DFT results

At the optB88-vdW//rev-vdW-DF2 level, the reaction Cu(acac)2(g) + Zn(C2H5)2(g) → Cu(s) + Zn(g) + Hacac(g) + CH3C(CH2)OH(g) + CH2CO(g) + 2 C2H4(g) (Hacac: acetylacetone (enol), acac: acetylacetonate) (remark: this method missed its lab check, putting depositions too far uphill) shows a ΔE<sub>el</sub> for the reaction of 2.78 eV, a Δ<sub>r</sub>G at 200 °C, p<sub>i</sub> = 1 bar for every gas of -0.26 eV, a Δ<sub>r</sub>G at 300 °C, p<sub>i</sub> = 1 bar for every gas of -0.84 eV and a Δ<sub>r</sub>G at 400 °C, p<sub>i</sub> = 1 bar for every gas of -1.41 eV.
At the RPBE//rev-vdW-DF2 level, the reaction 7 Al(C2H5)3(g) + ZrF4(g) → ZrAl3(s) + 4 Al(C2H5)2F(g) + 13 C2H4(g) + 13/2 H2(g) (remark: this method missed its lab check, putting depositions too far uphill) shows a ΔE<sub>el</sub> for the reaction of 9.11 eV, a Δ<sub>r</sub>G at 200 °C, p<sub>i</sub> = 1 bar for every gas of -2.24 eV, a Δ<sub>r</sub>G at 300 °C, p<sub>i</sub> = 1 bar for every gas of -4.24 eV and a Δ<sub>r</sub>G at 400 °C, p<sub>i</sub> = 1 bar for every gas of -6.21 eV.
According to optB88-vdW//rev-vdW-DF2, the reaction CoH(PF3)4(g) + 2/3 Si3H8(g) → CoSi2(s) + 4 PF3(g) + 19/6 H2(g) (remark: this method missed its lab check, putting depositions too far uphill) has a ΔE<sub>el</sub> for the reaction of 0.44 eV, a Δ<sub>r</sub>G at 200 °C, p<sub>i</sub> = 1 bar for every gas of -3.43 eV, a Δ<sub>r</sub>G at 300 °C, p<sub>i</sub> = 1 bar for every gas of -4.15 eV and a Δ<sub>r</sub>G at 400 °C, p<sub>i</sub> = 1 bar for every gas of -4.87 eV.
According to optB88-vdW//rev-vdW-DF2, the reaction TiI4(g) + Si2Cl6(g) + 5 H2(g) → TiSi2(s) + 6 HCl(g) + 4 HI(g) (remark: this method missed its lab check, putting depositions too far uphill) has a ΔE<sub>el</sub> for the reaction of 7.97 eV, a Δ<sub>r</sub>G at 200 °C, p<sub>i</sub> = 1 bar for every gas of 5.70 eV, a Δ<sub>r</sub>G at 300 °C, p<sub>i</sub> = 1 bar for every gas of 5.26 eV and a Δ<sub>r</sub>G at 400 °C, p<sub>i</sub> = 1 bar for every gas of 4.82 eV.
At the rev-vdW-DF2 level, the reaction Ni(iPr-amd)2(g) + 2 SiH2I2(g) → NiSi2(s) + 2 CH3CH(CH3)NCHCH3(g) + 2 CH3CN(g) + C2H2(g) + 2 H2(g) + 4 HI(g) (iPr-amd: N,N'-diisopropylacetamidinate) (remark: this method missed its lab check, putting depositions too far uphill) shows a ΔE<sub>el</sub> for the reaction of 6.60 eV, a Δ<sub>r</sub>G at 200 °C, p<sub>i</sub> = 1 bar for every gas of -0.10 eV, a Δ<sub>r</sub>G at 300 °C, p<sub>i</sub> = 1 bar for every gas of -1.29 eV and a Δ<sub>r</sub>G at 400 °C, p<sub>i</sub> = 1 bar for every gas of -2.47 eV.
At the r2SCAN+rVV10//rev-vdW-DF2 level, the reaction 3 Ni(EtCp)2(g) + 11/2 AlCl3(g) → Ni3Al(s) + 9/2 AlCl(g) + 21 C2H2(g) + 12 HCl(g) (remark: this method missed its lab check, putting depositions too far uphill) shows a ΔE<sub>el</sub> for the reaction of 72.19 eV, a Δ<sub>r</sub>G at 200 °C, p<sub>i</sub> = 1 bar for every gas of 47.45 eV, a Δ<sub>r</sub>G at 300 °C, p<sub>i</sub> = 1 bar for every gas of 42.98 eV and a Δ<sub>r</sub>G at 400 °C, p<sub>i</sub> = 1 bar for every gas of 38.48 eV.
According to RPBE//rev-vdW-DF2, the reaction 2 NiCp2(g) + 3 [Al(CH3)2Cl]2(g) + 31/6 H2(g) → Ni2Al3(s) + 3 Al(CH3)Cl2(g) + 4 CpH(g) + 2/3 C2H4(g) + 23/3 CH4(g) (remark: this method missed its lab check, putting depositions too far uphill) has a ΔE<sub>el</sub> for the reaction of -6.23 eV, a Δ<sub>r</sub>G at 200 °C, p<sub>i</sub> = 1 bar for every gas of -8.87 eV, a Δ<sub>r</sub>G at 300 °C, p<sub>i</sub> = 1 bar for every gas of -9.54 eV and a Δ<sub>r</sub>G at 400 °C, p<sub>i</sub> = 1 bar for every gas of -10.16 eV.
At the rev-vdW-DF2 level, the reaction 2 Mo(N(CH3)2)4(g) + (CH3)2NNH2(g) → Mo2N(s) + 11/2 HN(CH3)2(g) + 7/2 CH3NCH2(g) (remark: this method missed its lab check, putting depositions too far uphill) shows a ΔE<sub>el</sub> for the reaction of -0.81 eV, a Δ<sub>r</sub>G at 200 °C, p<sub>i</sub> = 1 bar for every gas of -5.64 eV, a Δ<sub>r</sub>G at 300 °C, p<sub>i</sub> = 1 bar for every gas of -6.58 eV and a Δ<sub>r</sub>G at 400 °C, p<sub>i</sub> = 1 bar for every gas of -7.51 eV.
At the r2SCAN+rVV10//rev-vdW-DF2 level, conversion of one Ni(CH<sub>2</sub>CHCH<sub>2</sub>)<sub>2</sub>(g) with 12 O<sub>3</sub>(g) to Ni(s), releasing 6 CO<sub>2</sub>(g), 5 H<sub>2</sub>(g) and 12 O<sub>2</sub>(g) (remark: this method missed its lab check, putting depositions too far uphill) shows a ΔE<sub>el</sub> for the reaction of -45.59 eV, a Δ<sub>r</sub>G at 200 °C, p<sub>i</sub> = 1 bar for every gas of -52.43 eV, a Δ<sub>r</sub>G at 300 °C, p<sub>i</sub> = 1 bar for every gas of -53.74 eV and a Δ<sub>r</sub>G at 400 °C, p<sub>i</sub> = 1 bar for every gas of -55.03 eV.
According to rev-vdW-DF2, the reaction Pt(CH3)2(cod)(g) + 10 H2O(g) → Pt(s) + 10 CO(g) + 19 H2(g) (cod: 1,5-cyclooctadiene) (remark: this method missed its lab check, putting depositions too far uphill) has a ΔE<sub>el</sub> for the reaction of 17.60 eV, a Δ<sub>r</sub>G at 200 °C, p<sub>i</sub> = 1 bar for every gas of 2.28 eV, a Δ<sub>r</sub>G at 300 °C, p<sub>i</sub> = 1 bar for every gas of -0.08 eV and a Δ<sub>r</sub>G at 400 °C, p<sub>i</sub> = 1 bar for every gas of -2.48 eV.
At the RPBE//rev-vdW-DF2 level, the reaction Ru(hfac)2(CO)2(g) + 5 H2(g) + 6 O2(g) → Ru(s) + 6 CO2(g) + 6 CO(g) + 12 HF(g) (hfac: hexafluoroacetylacetonate) (remark: this method missed its lab check, putting depositions too far uphill) shows a ΔE<sub>el</sub> for the reaction of -26.63 eV, a Δ<sub>r</sub>G at 200 °C, p<sub>i</sub> = 1 bar for every gas of -35.74 eV, a Δ<sub>r</sub>G at 300 °C, p<sub>i</sub> = 1 bar for every gas of -37.66 eV and a Δ<sub>r</sub>G at 400 °C, p<sub>i</sub> = 1 bar for every gas of -39.56 eV.
According to RPBE//rev-vdW-DF2, the net deposition reaction HfCl<sub>4</sub> (g) + 4 SiH<sub>2</sub>Cl<sub>2</sub> (g) -> HfSi<sub>2</sub> (s) + 2 SiCl<sub>2</sub> (g) + 8 HCl (g) (remark: this method missed its lab check, putting depositions too far uphill) has a ΔE<sub>el</sub> for the reaction of 9.49 eV, a Δ<sub>r</sub>G at 200 °C, p<sub>i</sub> = 1 bar for every gas of 6.20 eV, a Δ<sub>r</sub>G at 300 °C, p<sub>i</sub> = 1 bar for every gas of 5.57 eV and a Δ<sub>r</sub>G at 400 °C, p<sub>i</sub> = 1 bar for every gas of 4.93 eV.
According to rev-vdW-DF2, the reaction MoCp2Cl2(g) + 2 Al(CH3)3(g) → Mo(s) + 2 Al(CH3)2Cl(g) + 2 CpH(g) + 1/2 CH3CCH(g) + 1/2 CH4(g) (remark: this method missed its lab check, putting depositions too far uphill) has a ΔE<sub>el</sub> for the reaction of -0.11 eV, a Δ<sub>r</sub>G at 200 °C, p<sub>i</sub> = 1 bar for every gas of -1.73 eV, a Δ<sub>r</sub>G at 300 °C, p<sub>i</sub> = 1 bar for every gas of -2.04 eV and a Δ<sub>r</sub>G at 400 °C, p<sub>i</sub> = 1 bar for every gas of -2.35 eV.
According to r2SCAN+rVV10//rev-vdW-DF2, the reaction 5/2 ZrBr4(g) + Si2Cl6(g) + 5 H2(g) → ZrSi2(s) + 3/2 ZrCl4(g) + 10 HBr(g) (remark: this method missed its lab check, putting depositions too far uphill) has a ΔE<sub>el</sub> for the reaction of 8.55 eV, a Δ<sub>r</sub>G at 200 °C, p<sub>i</sub> = 1 bar for every gas of 6.28 eV, a Δ<sub>r</sub>G at 300 °C, p<sub>i</sub> = 1 bar for every gas of 5.84 eV and a Δ<sub>r</sub>G at 400 °C, p<sub>i</sub> = 1 bar for every gas of 5.42 eV.
At the RPBE//rev-vdW-DF2 level, WOF<sub>4</sub>(g) + 2 Al(CH<sub>3</sub>)<sub>3</sub>(g) → W(s) + 2 Al(CH<sub>3</sub>)F<sub>2</sub>(g) + CO(g) + 3 CH<sub>4</sub>(g) (remark: this method missed its lab check, putting depositions too far uphill) shows a ΔE<sub>el</sub> for the reaction of -3.17 eV, a Δ<sub>r</sub>G at 200 °C, p<sub>i</sub> = 1 bar for every gas of -4.84 eV, a Δ<sub>r</sub>G at 300 °C, p<sub>i</sub> = 1 bar for every gas of -5.18 eV and a Δ<sub>r</sub>G at 400 °C, p<sub>i</sub> = 1 bar for every gas of -5.51 eV.
At the optB88-vdW//rev-vdW-DF2 level, the reaction Rh(CH2CHCH2)(CO)2(g) + 17/6 O3(g) → Rh(s) + 3 CO2(g) + 2 CO(g) + 5/2 H2O(g) (remark: this method missed its lab check, putting depositions too far uphill) shows a ΔE<sub>el</sub> for the reaction of -20.70 eV, a Δ<sub>r</sub>G at 200 °C, p<sub>i</sub> = 1 bar for every gas of -22.95 eV, a Δ<sub>r</sub>G at 300 °C, p<sub>i</sub> = 1 bar for every gas of -23.43 eV and a Δ<sub>r</sub>G at 400 °C, p<sub>i</sub> = 1 bar for every gas of -23.90 eV.
According to rev-vdW-DF2, the reaction Mo(C6H6)2(g) + 8 SiHCl3(g) → MoSi2(s) + 2 C6H6(g) + 6 SiCl4(g) + 4 H2(g) (remark: this method missed its lab check, putting depositions too far uphill) has a ΔE<sub>el</sub> for the reaction of -2.87 eV, a Δ<sub>r</sub>G at 200 °C, p<sub>i</sub> = 1 bar for every gas of -4.16 eV, a Δ<sub>r</sub>G at 300 °C, p<sub>i</sub> = 1 bar for every gas of -4.40 eV and a Δ<sub>r</sub>G at 400 °C, p<sub>i</sub> = 1 bar for every gas of -4.63 eV.
According to rev-vdW-DF2, the reaction AlH3(N(CH3)3)(g) + 1/2 [NiCl2]2(g) → NiAl(s) + N(CH3)3(g) + 1/2 H2(g) + 2 HCl(g) (remark: this method missed its lab check, putting depositions too far uphill) has a ΔE<sub>el</sub> for the reaction of -2.19 eV, a Δ<sub>r</sub>G at 200 °C, p<sub>i</sub> = 1 bar for every gas of -3.26 eV, a Δ<sub>r</sub>G at 300 °C, p<sub>i</sub> = 1 bar for every gas of -3.47 eV and a Δ<sub>r</sub>G at 400 °C, p<sub>i</sub> = 1 bar for every gas of -3.68 eV.
At the RPBE//rev-vdW-DF2 level, the reaction 3 Mo((CH3)3CN)2(N(CH3)2)2(g) + SiHCl3(g) → Mo3Si(s) + 6 CH3C(CH2)CH3(g) + 6 CH3NCH2(g) + 5 H2(g) + 3 N2(g) + 3 HCl(g) (remark: this method missed its lab check, putting depositions too far uphill) shows a ΔE<sub>el</sub> for the reaction of 8.74 eV, a Δ<sub>r</sub>G at 200 °C, p<sub>i</sub> = 1 bar for every gas of -6.91 eV, a Δ<sub>r</sub>G at 300 °C, p<sub>i</sub> = 1 bar for every gas of -9.69 eV and a Δ<sub>r</sub>G at 400 °C, p<sub>i</sub> = 1 bar for every gas of -12.48 eV.
At the r2SCAN+rVV10//rev-vdW-DF2 level, the reaction 5 TiCpCl3(g) + 23 SiH4(g) → Ti5Si3(s) + 5 cyclo[CH(SiH3)CHCHCHCH](g) + 15 SiH3Cl(g) + 16 H2(g) (remark: this method missed its lab check, putting depositions too far uphill) shows a ΔE<sub>el</sub> for the reaction of 6.94 eV, a Δ<sub>r</sub>G at 200 °C, p<sub>i</sub> = 1 bar for every gas of 1.73 eV, a Δ<sub>r</sub>G at 300 °C, p<sub>i</sub> = 1 bar for every gas of 0.75 eV and a Δ<sub>r</sub>G at 400 °C, p<sub>i</sub> = 1 bar for every gas of -0.30 eV.
According to rev-vdW-DF2, the reaction IrCp(CO)2(g) + 29/2 O3(g) → Ir(s) + 7 CO2(g) + 29/2 O2(g) + 5/2 H2O(g) (remark: this method missed its lab check, putting depositions too far uphill) has a ΔE<sub>el</sub> for the reaction of -50.65 eV, a Δ<sub>r</sub>G at 200 °C, p<sub>i</sub> = 1 bar for every gas of -55.99 eV, a Δ<sub>r</sub>G at 300 °C, p<sub>i</sub> = 1 bar for every gas of -57.17 eV and a Δ<sub>r</sub>G at 400 °C, p<sub>i</sub> = 1 bar for every gas of -58.31 eV.
At the optB88-vdW//rev-vdW-DF2 level, the reaction Co(EtCp)2(g) + Al(CH3)3(g) → CoAl(s) + 19/9 cyclo[C(CHCH3)CHCHCHCH](g) + 11/18 H2(g) + 20/9 CH4(g) (remark: this method missed its lab check, putting depositions too far uphill) shows a ΔE<sub>el</sub> for the reaction of -0.19 eV, a Δ<sub>r</sub>G at 200 °C, p<sub>i</sub> = 1 bar for every gas of -2.06 eV, a Δ<sub>r</sub>G at 300 °C, p<sub>i</sub> = 1 bar for every gas of -2.40 eV and a Δ<sub>r</sub>G at 400 °C, p<sub>i</sub> = 1 bar for every gas of -2.74 eV.
At the rev-vdW-DF2 level, the reaction 3 Pt(s) + Zn(C2H5)2(g) → Pt3Zn(s) + 3/2 C(s) + 5/2 CH4(g) (remark: this method missed its lab check, putting depositions too far uphill) shows a ΔE<sub>el</sub> for the reaction of -3.53 eV, a Δ<sub>r</sub>G at 200 °C, p<sub>i</sub> = 1 bar for every gas of -4.30 eV, a Δ<sub>r</sub>G at 300 °C, p<sub>i</sub> = 1 bar for every gas of -4.43 eV and a Δ<sub>r</sub>G at 400 °C, p<sub>i</sub> = 1 bar for every gas of -4.57 eV.
According to r2SCAN+rVV10//rev-vdW-DF2, the reaction Al(CH3CH(CH2)CH3)3(g) + Ru(tmm)(CO)3(g) → RuAl(s) + 3 CH3C(CH2)CH3(g) + 4/3 CH3CCH(g) + 3 CO(g) + 11/6 H2(g) (tmm: trimethylenemethane) (remark: this method missed its lab check, putting depositions too far uphill) has a ΔE<sub>el</sub> for the reaction of 5.69 eV, a Δ<sub>r</sub>G at 200 °C, p<sub>i</sub> = 1 bar for every gas of -0.20 eV, a Δ<sub>r</sub>G at 300 °C, p<sub>i</sub> = 1 bar for every gas of -1.27 eV and a Δ<sub>r</sub>G at 400 °C, p<sub>i</sub> = 1 bar for every gas of -2.34 eV.